DFT results

| crystal | space group | case | theory | result |
|---|---|---|---|---|
| Co5Pt6Ni(001) | #71 | 16.9 Å film | DFT-PBEsol | DOS within ~0.2 eV of EF 1.263 states/eV per atom; near-EF spin polarization -62.35 %; largest local spin magnetic moment μ_spin 2.068 Bohr magnetons |
| ZrCuGa(11-20) | #187 | 4.1 Å film | HISS | DOS within ~0.2 eV of EF 0.811 states/eV per atom |